ScCuOS (P4/nmm, no. 129)
functional: r²SCAN
remark: doubtful
electron effective mass m*: 1.74 m_e

In3Al4P6As (Cm), Pb substituting for Al (site 3 of 4), 1 in 12
functional: PBEsol
ΔE_sub: 2.08 eV

ordered Sn0.2Ge0.8Se0.4Te0.6 (R3m, no. 160)
functional: HSE06
computed min. direct gap: 0.603 eV

TaRu5Si4 (P4/mmm, no. 123), (110) slab, 4.1 Å thick layer
functional: r²SCAN
DOS near E_F (about ±0.2 eV): 0.790 states/eV per atom

Ir4Pt2Al3Co3 (I4/mmm)
functional: PBEsol
compression modulus: 253 GPa

La8Ag2Al (C2/m, no. 12)
functional: OFR2
remark: doubtful: it includes the strain energy of another functional's geometry
ΔE_f: -0.15 eV per atom

pyrochlore-type In2Si2O7, Co_{In} center, 1/8 substitution
functional: PBEsol
ΔE_sub: 2.76 eV

CsCl-type USb, (110) slab, 13.0 Å thick layer
functional: LDA
remark: doubtful: it includes the strain energy of another functional's geometry
surface energy σ: 1.05 J/m²

Rb2TiF5 (P4/mmm, no. 123), O_{F} center (2-fold site), 1/20 substitution
functional: PBEsol
ΔE_sub: -0.70 eV

NbCuTe2 (P21/m, no. 11), (001) slab, 13.8 Å thick layer
functional: MACE-MPA-0 (machine-learned potential)
surface energy σ: 0.45 J/m²

Sr2MoAgO6 (C2/m, no. 12)
functional: r²SCAN
ρ_calc: 5.751 g/cm^3
nearest-neighbor distance averaged over all atoms: 2.047 Å
unit cell dimension a: 10.21 Å
lattice parameter b: 5.562 Å
length of lattice vector c: 5.648 Å
conventional unit-cell parameter β: 121.2 °

CuGeNO (Pmc21), (010) surface, 13.5 Å film
functional: HSE06
computed bandgap energy: 2.12 eV

Hf3TaNi2 (Fmm2), (110) surface, 6.6 Å film
functional: HSE06
work function Φ: 3.81 eV

CaAg2 (Imma), Y substituting for Ca, 1 in 8
functional: r²SCAN
DOS near E_F (about ±0.4 eV): 0.434 states/eV per atom

Ni3Fe4Cu (Cmmm, no. 65)
functional: r²SCAN
net magnetization: 1.70 μB per atom

CoPt2Cu2 (R3m, no. 160), (11-20) slab, 4.0 Å thick layer
functional: HSE06
DOS near E_F (about ±0.2 eV): 0.269 states/eV per atom
spin polarization near E_F: -20.37 %
largest single-site spin moment (m_max): 2.307 Bohr magnetons

Y4AlCl5 (P-1, no. 2), neutral Al_{i} center, 30-atom simulation cell, with respect to the elemental phases
functional: SOGGA
remark: doubtful: it includes the strain energy of another functional's geometry
formation energy: 0.89 eV

Hg2ZnSe3 (P3m1, no. 156), neutral V_{Se} center (next to 3 Hg and 1 Zn), 24-atom simulation cell, with respect to the elemental phases
functional: SevenNet-l3i5 (machine-learned potential)
formation energy: 1.61 eV

ScInCrF6 (C2), (100) surface, 11.6 Å film
functional: r²SCAN
surface energy σ: 0.35 J/m²

Zr2RuGe2 (P4/mbm, no. 127), neutral H_{i} center, supercell size: 30 atoms
functional: HSE12s
DOS near E_F (about ±0.4 eV): 0.231 states/eV per atom

CdBi2 (I4122, no. 98), In_{Cd} center, 1/8 substitution
functional: SOGGA
remark: doubtful: it includes the strain energy of another functional's geometry
ΔE_sub: -0.07 eV

Ti2Co3Al2 (R3m, no. 160)
functional: r²SCAN
remark: doubtful: two programs disagree under PBEsol
net magnetization: 0.57 μB per atom

Sn4GeS4Se6 (P3m1), neutral S vacancy (site 1 of 4), 45-atom cell, from the pure elements
functional: HSE06+D3(BJ)
remark: doubtful: it includes the strain energy of another functional's geometry
formation energy: -0.39 eV

YCuSe2 (P21/c, no. 14), Hf_{Y} center, 1/8 substitution
functional: AM05
remark: doubtful: it includes the strain energy of another functional's geometry
ΔE_sub: 2.49 eV